First-principles data

According to r2SCAN+rVV10, the band of the Hf-N stretch of N bonded to two C and Hf (mixed with the skeletal bend at N bonded to two C and Hf; rock of CH3 bonded to N; 2 modes per cell) at the reacting site after the step Ge-O-H* + Hf(NMe2)4 → Ge-O-Hf(NMe2)3* + HNMe2 (earlier: GeCl4 binds at O-H and loses Cl as HCl, then H2O replaces the grafted group's Cl with OH, releasing HCl (three times)) on α-cristobalite SiO2(101) with 4.9 single silanols per nm² (1.6 nm² cell) (remark: the product may have lower forms) has an average length of the bonds undergoing the stretching vibration of 2.063 Å, a longitudinal interatomic force constant (Cartesian IFC) of the bond of 15.3 eV/Å² and a proportion of the band due to the named motion of 38 %.
At the rev-vdW-DF2 level, the band of the symmetric B-H stretch of BH2 bonded to B and N (2 modes per cell) at the reacting site after the step N-H* + B2H6 → N-B2H5* + H2 on β-Si3N4(0001) with NH2 and NH coverages of 6.0 and 6.0 nm⁻² (cell area 1.5 nm²) (remark: the product may have lower forms) shows an average length of the bonds undergoing the stretching vibration of 1.207 Å.
At the DFT (PBEsol) level, the band of the symmetric C-H stretch of CH3 bonded to Si (one mode per cell) at the reacting site after the step SiHMe3 → SiMe3* + H* on bare Ru(0001) surface (cell area 1.0 nm²) (remark: the product may have lower forms) shows an average length of the bonds undergoing the stretching vibration of 1.104 Å.